| compound | space group | system | expt. | functional | remark | ω_max(Γ) [cm-1] |
|---|---|---|---|---|---|---|
| CsCl-type PtAl | - | - | - | r2SCAN meta-GGA | without LO-TO splitting | 223 |
| BaSiN2 | I-42d | +2.4% biaxial strain in the (110) plane | - | HSE06 hybrid DFT | without LO-TO splitting | 994 |
| BeHgZn2S4 | R3m | - | - | r2SCAN meta-GGA | without LO-TO splitting | 605 |
| Cd5Hg2S6Se | Imm2 | uniaxial strain ∥ [100]: +2% | - | r2SCAN meta-GGA | without LO-TO splitting | 280 |
| Ag2Zn2TeO6 | C2/m | at 4 GPa | - | MACE-MPA-0+D3(BJ) (machine-learned potential) | without LO-TO splitting | 620 |
| NiIn2 | Fm-3m | +2% biaxial strain in the (001) plane | - | SevenNet-l3i5 (machine-learned potential) | without LO-TO splitting | 128 |
| Pt3Sn2S2 | R-3m | - | - | DFT (PBEsol) | without LO-TO splitting | 387 |
| Ti5Ir | Cmmm | - | - | DFT (PBEsol) | without LO-TO splitting | 278 |
| NaLiAg2HfS4 | P-42m | (001)-plane biaxial strain: +2%, cell clamped out of plane | - | DFT (PBEsol) | without LO-TO splitting | 418 |
| chalcopyrite-type ZnSnSb2 | - | - | - | PBEsol+D3 | without LO-TO splitting | 217 |
| Pb3GeO | Imma | - | - | MACE-MPA-0 (machine-learned potential) | without LO-TO splitting | 266 |
| Ag2HgPbS2TeSe | P1 | - | - | MACE-MPA-0 (machine-learned potential) | without LO-TO splitting | 244 |
| NaCuC2 | P4/mmm | (110) plane strained biaxially by -1% | - | r2SCAN meta-GGA | without LO-TO splitting | 2033 |
| ZnCd2Se3 | P3m1 | - | - | Stillinger-Weber (force field) | without LO-TO splitting | 314 |
| B19 TiAu martensite | - | (001) plane strained biaxially by +0.5% | - | DFT (PBEsol) | without LO-TO splitting | 228 |
| KNa2TlBrCl3 | Pm | (001) plane strained biaxially by -1.5% | - | HSE06 hybrid DFT | without LO-TO splitting | 171 |
| NbCo2Zn | Fm-3m | (001) plane strained biaxially by +2.4% | - | HSE06 hybrid DFT | doubtful; without LO-TO splitting | 229 |
| IrPdNi2Ge2 | P4mm | - | - | MACE-MPA-0 (machine-learned potential) | without LO-TO splitting | 265 |
| Hf3STe5 | P3m1 | - | - | r²SCAN+rVV10 | without LO-TO splitting | 267 |
| NaScAg2Cl6 | R3 | (0001) plane strained biaxially by +0.75% | - | r2SCAN meta-GGA | without LO-TO splitting | 282 |
| KNaAu2Se2 | Amm2 | - | - | r2SCAN meta-GGA | without LO-TO splitting | 232 |
| Ti6Nb2VZn3 | Cmmm | (001)-plane biaxial strain: +2.4%, cell clamped out of plane | - | DFT (PBEsol) | without LO-TO splitting | 242 |
| PbMgSSe | P-4m2 | - | - | PET-OMAD-S (machine-learned potential) | without LO-TO splitting | 304 |
| CdHgZn2S4 | R3m | -4.5% uniaxial strain along [11-20], other dimensions held | - | MACE-MPA-0 (machine-learned potential) | without LO-TO splitting | 327 |
| InSiS3 | P-31m | (0001) plane strained biaxially by +0.5% | - | PET-MAD-S 1.6+D3(BJ) (machine-learned potential) | without LO-TO splitting | 612 |
| Ta2WTi | Fm-3m | - | - | r2SCAN meta-GGA | without LO-TO splitting | 222 |
| RaAu2Br6 | Immm | at the lattice parameters of RaAu2Cl6 | - | DFT (PBEsol) | without LO-TO splitting | 283 |
| γ-H4NBr | P4/nmm | uniaxial strain ∥ [100]: +0.75% | unstrained H4NBr (phase II, disordered cubic (CsCl type), P-43m): highest zone-centre phonon = 3135 cm⁻¹ (single crystal, 300 K, F2 N-H stretch (nu3), highest Raman-active fundamental, Raman scattering) | r²SCAN+D3(BJ) | without LO-TO splitting | 3268 |
| 2H-YCuO2 | - | (10-10) plane strained biaxially by -1.6% | - | DFT (PBEsol) | without LO-TO splitting | 761 |
| RhPtAs | F-43m | - | - | PET-OMat-S (machine-learned potential) | without LO-TO splitting | 197 |
| Tl2LiAgThO4 | Cm | - | - | PBEsol0+SOC | without LO-TO splitting | 669 |
| Ba6SiGeO2 | Imm2 | external pressure of 2 GPa | - | DFT-LDA | without LO-TO splitting | 343 |